## WMoSe4 (P-6m2)
rev-vdW-DF2 results
hole mass (harmonic mean over directions): 0.944 m_e

## Cd2N4SiSn (No. 7), strained +3% in shear between [010] and [001]
PBE results
hole mass (harmonic mean over directions): 0.419 m_e
energy relative to the unstrained cell: 2.783 meV/atom
shear stress: 2.116 GPa

## HfS4Sn (No. 164)
PBE+D3(BJ) results
hole mass (harmonic mean over directions): 0.722 m_e

## MgO6Zn5 (No. 8)
PBE+D3 results
hole mass (harmonic mean over directions): 0.618 m_e

## BaMgTi2O6 (Pmm2)
PBEsol results
remark: doubtful
hole mass (harmonic mean over directions): 1.570 m_e

## InN4Sc2Y (No. 139), strained +6.75% in shear between [110] and [001]
r2SCAN+rVV10 results
hole mass (harmonic mean over directions): 0.410 m_e
energy relative to the unstrained cell: 24.34 meV/atom
shear stress: 9.167 GPa

## Al3Ga2N8Sc3 (No. 6)
SCAN results
remark: doubtful
hole mass (harmonic mean over directions): 4.351 m_e

## CaClF (No. 194), [1-100] axis strained uniaxially by +1.5%
PBE+D3 results
hole mass (harmonic mean over directions): 1.411 m_e

## Cl3Cs2I3Tl2 (No. 160), biaxially strained by +0.5% in the (0001) plane
LDA results
hole mass (harmonic mean over directions): 0.662 m_e

## Ba2O6TiZr (No. 123), biaxially strained by +1.5% in the (001) plane
PBE results
remark: doubtful
hole mass (harmonic mean over directions): 1.361 m_e

## Li2NbO6Ta (No. 83), at p = 10 GPa
PBEsol results
hole mass (harmonic mean over directions): 1.780 m_e

## Al2O6ScY (No. 164)
r2SCAN results
hole mass (harmonic mean over directions): 1.191 m_e

## In2Ga4P5As (Cm), -2.4% uniaxial strain along [100]
revPBE results
hole mass (harmonic mean over directions): 0.234 m_e

## CoSiV (No. 216)
LDA results
hole mass (harmonic mean over directions): 0.644 m_e
shear modulus (Hill average): 113.5 GPa
Young's modulus (Hill average): 290.3 GPa
elastic constant C11: 370.5 GPa
elastic constant C12: 143.0 GPa

## CO8Si2Sn (No. 5), biaxially strained by -1.5% in the (010) plane
PBE results
remark: doubtful
hole mass (harmonic mean over directions): 3.436 m_e

## Li2HfMoO6 (R-3)
PBE+U results
hole mass (harmonic mean over directions): 1.712 m_e

## cubic barium stannate, [001] axis strained uniaxially by -0.5%
r2SCAN results
remark: doubtful
hole mass (harmonic mean over directions): 1.031 m_e

## AlAs3Ga2 (No. 156)
PBEsol results
hole mass (harmonic mean over directions): 0.112 m_e
shear modulus (Hill average): 41.91 GPa
Young's modulus (Hill average): 104.9 GPa
elastic constant C11: 134.1 GPa
elastic constant C12: 42.88 GPa

## TiSiC2 (P63mc)
PBEsol results
remark: doubtful
hole mass (harmonic mean over directions): 1.558 m_e

## ordered Sn0.5Ge0.5O2 (No. 12)
r2SCAN results
remark: doubtful
hole mass (harmonic mean over directions): 2.987 m_e

## GeO6SnZn2 (No. 146)
r2SCAN results
hole mass (harmonic mean over directions): 2.481 m_e

## GeS4Y2 (No. 119)
PBE results
hole mass (harmonic mean over directions): 0.615 m_e

## BiTaO4 (Cmmm)
PBE results
hole mass (harmonic mean over directions): 0.414 m_e

## HfO4Sn (No. 51), biaxially strained by -3% in the (100) plane
PBEsol results
hole mass (harmonic mean over directions): 3.557 m_e
energy relative to the unstrained cell: 25.87 meV/atom
mean in-plane stress, positive in tension: -7.037 GPa